Simulation summary

Compound & Case & Functional & Remark & Result \\
\hline
vacuum-separated Hf0.5Zr0.5O2 (100) slab containing 6 cation planes and constructed from the antipolar orthorhombic structure (space group Pbca) & planes indexed in a 10.0 × 5.2 × 5.1 Å lattice, alternating hafnium and zirconium planes, NH replacing oxygen at 1 site(s) per 27 Å² on each face & r2SCAN+rVV10 & not checked against measurements & average bond length d_avg of surface O coordinated to 4 metal atoms 2.19 angstrom; Bader partial charge averaged over surface oxygen atoms bridging 4 cations -1.35 e \\
a free-standing (100) film of 6 cation layers cut from polar orthorhombic (Pca21) ZrO2 & polar axis c, with 1 HCl taken up on each face per 26 Å² cell & r2SCAN+rVV10 & not checked against measurements & average bond length d_avg of surface O coordinated to 4 metal atoms 2.19 angstrom; Bader partial charge averaged over surface oxygen atoms bridging 4 cations -1.34 e; ⟨M–OH⟩ bond length for surface OH shared by 2 metal centers 2.14 angstrom; average Bader charge of surface OH bonded to 2 cations -0.69 e \\
freestanding (111)-oriented HfO2 thin film 5 cation layers thick, cut from the ferroelectric orthorhombic Pca2_1 phase & polar axis along c, 2 O replaced by NH on each surface per 45 Å² cell & r2SCAN+rVV10 & not checked against measurements & average M–O_4c bond length on the positive polar face 2.18 angstrom; mean net Bader charge of O coordinated to 4 metal atoms at the positive polar face -1.35 e \\
free-standing rock-salt (Fm-3m) MgO(210) slab with 11 cation layers & unpassivated & r2SCAN+rVV10 & not checked against measurements & average bond length d_avg of surface O coordinated to 4 metal atoms 2.06 angstrom; Bader partial charge averaged over surface oxygen atoms bridging 4 cations -1.66 e; average bond length d_avg of surface O coordinated to 5 metal atoms 2.04 angstrom; Bader partial charge averaged over surface oxygen atoms bridging 5 cations -1.66 e \\
a free-standing (0001) film of 10 cation layers cut from layered hexagonal (P63/mmc) ZnO & indexed on a 3.4 × 3.4 × 4.4 Å cell, bare & r2SCAN+rVV10 & not checked against measurements & average bond length d_avg of surface O coordinated to 4 metal atoms 2.04 angstrom; Bader partial charge averaged over surface oxygen atoms bridging 4 cations -1.26 e \\
free-standing θ-Al2O3(001) slab (C2/m) with 6 cation layers & indexed on a 11.8 × 2.9 × 5.6 Å cell, 2×1 cell, with 2 × (O replaced by 2 F) on each face per 34 Å² cell & r2SCAN+rVV10 & not checked against measurements & average bond length d_avg of surface O coordinated to 4 metal atoms 1.94 angstrom; Bader partial charge averaged over surface oxygen atoms bridging 4 cations -1.68 e \\